DFT results

Crystal & Space group & Case & Functional & Result & observed \\
\hline
zinc-blende InP & - & point defect Ta_In, 1 in 16 & r2SCAN & net spin magnetic moment per cell 2 μ_B; largest local spin magnetic moment μ_spin 1.065 μ_B & - \\
ScBr3 & R-3 & sheet, 4 layers & rVV10 & theoretical E_g (direct) 2.912 eV & bulk ScBr3 (R-3): optical gap = 3.5 eV (p to d band edge, approximate, optical absorption) \\